crystal & symmetry & functional & longitudinal modulus used as AMSET input [GPa] \\
\hline
ordered Cd0.25Zn0.75Se & Pmn21, orthorhombic & strained cells' stresses (r2SCAN) & 94 \\